First-principles data

harmonic transition-state theory on RPBE//rev-vdW-DF2 predicts that the reaction C6H6* → cyclo[CCHCHCHCHCH]* + H* on Ru/Si-terminated CsCl-type RuSi(110) (remark: the barrier may be too low, as DFT didn't follow the whole path) has a log10(k_rev/s⁻¹) at 300 °C, per site at unit coverages of 9.0 and a log10 of the reactive sticking coefficient at 300 °C of -15.9.

harmonic transition-state theory on r²SCAN+rVV10//rev-vdW-DF2 gives the reaction Sc(MeCp)2* + H* → Sc(MeCp)* + MeCpH* on Al/Sc-terminated Al3Sc(111) (MeCpH: 1-methylcyclopentadiene) (remark: the same calculation in rev-vdW-DF2 missed its lab check on barriers; the surface itself rearranges; only an estimate, as no saddle converged) a 200 °C forward rate constant per site at unit coverages, log10(k/s⁻¹) of -4.9, a 300 °C forward rate constant per site at unit coverages, log10(k/s⁻¹) of -1.9, a 400 °C forward rate constant per site at unit coverages, log10(k/s⁻¹) of 0.2 and a log10(k_rev/s⁻¹) at 300 °C, per site at unit coverages of 4.7.